Simulation summary

With r²SCAN+rVV10, we obtain for FrMnCmSe3 [Cmcm] an average atomic basin volume of francium from Bader analysis of 42.6 Å³, an average atomic basin volume of manganese from Bader analysis of 14.5 Å³, an average QTAIM atomic volume of Cm of 20.3 Å³ and an average atomic basin volume of selenium from Bader analysis of 37.8 Å³.
Calculations on Zr₄Au₃ [I4/mmm, No. 139] with r²SCAN yield an absorption cross section per unit volume of a small sphere in water from 400 to 700 nm of 13 μm²/μm³ and an absorption cross section per unit volume of a small sphere in water from 700 to 1350 nm of 4.7 μm²/μm³.
Calculations on ordered CaRh₂Sb₁.₅As₀.₅ [P4̄m2, No. 115] with r²SCAN yield a 3d-projected local density of states at the Fermi level per eV per calcium atom of 0.33, a 4d-projected local density of states at the Fermi level per eV per rhodium atom of 0.68, a 5s-projected local density of states at the Fermi level per eV per antimony atom of 0.051, a 5p-projected local density of states at the Fermi level per eV per antimony atom of 0.44, a 4s-projected local density of states at the Fermi level per eV per arsenic atom of 0.11 and a 4p-projected local density of states at the Fermi level per eV per arsenic atom of 0.24.
With r²SCAN, we obtain for Ag₂FeGeSe₄ [Pmn2₁, No. 31] a net magnetization of 0.00 μ_B/atom.
With r²SCAN, we obtain for VCoPdPt [I4̄m2, No. 119] (remark: metallic, and in good metals electrons carry most of the heat) a B/G of 2.00, a compressional wave velocity of 5.09 km/s, a transverse wave speed c_T of 2.79 km/s, an average elastic wave velocity v_m of 3.11 km/s, a Debye temperature (Θ_D) of 387 K and a theoretical minimum κ_L of 1.0 W m-1 K-1.
With r²SCAN, we obtain for BaCu₃Pd₄O₁₂ [Im3̄, No. 204] an average volume per atom of 10.8 A^3/atom.
With r²SCAN, we obtain for Sc₆Ru₅Cu [Immm, No. 71] a plasma energy ħω_p of 5.26 eV, a root-mean-square Fermi velocity of 5.81 ×10⁵ m/s, an interconnect figure of merit ρλ of 11.0 ×10⁻¹⁶ Ω m², a lowest Drude plasma frequency of 5.23 eV, a largest principal plasma frequency of 5.31 eV and a resistivity–mean free path product along the best axis of 10.7 ×10⁻¹⁶ Ω m².
Calculations on C₁₄H₁₂Br₂S₃ [P2₁2₁2, No. 18] with r²SCAN+rVV10 yield a normalized first moment of the occupied Br 4p projected density of states about the VBM of -2.66 eV.
Calculations on K₂Pb₂Te₂Se [C2/m, No. 12] with HSE06 yield a calculated VBM–CBM gap of 1.16 eV.
Calculations on C24H16FeN10Se2 [P-1] with r²SCAN+rVV10 yield a formation energy relative to the convex hull of 263 meV/atom, an energy of cohesion of 5.22 eV/atom and a crystal density of 1.93 g cm⁻³.
Calculations on YCoF₇ [P2₁/c, No. 14] with r²SCAN+U yield a net magnetization of 0.00 μ_B/atom.
Calculations on Cu₅Si [P4/mmm, No. 123] with r²SCAN yield an average QTAIM charge of Cu of 0.00 e and an average QTAIM charge of Si of -0.01 e.
With r²SCAN, we obtain for Sc₃P₂Te [P6₃/mmc, No. 194] a hyperbolic bandwidth of 0.44 eV and a mean imaginary dielectric constant ε₂ due to interband transitions at wavelengths of 800 to 2500 nm of 12.
With r²SCAN, we obtain for BaCuIn2 [Cmcm] a wavelength of the dip in reflectivity of 580 nm and a reflectivity at the dip of 48 %.
With r²SCAN+rVV10, we obtain for Sr₂In₃PaSe₆ [C2/m, No. 12] a hole effective mass at 9° from the c* axis of 0.37 m0, a m_h* (9° from a) of 0.93 m0 and a hole effective mass along b of 1.0 m0.
Calculations on LaRuSbO [P4/nmm, No. 129] with r²SCAN yield an absorption cross section per unit volume of a small sphere in water from 400 to 700 nm of 17 μm²/μm³ and an absorption cross section per unit volume of a small sphere in water from 700 to 1350 nm of 2.9 μm²/μm³.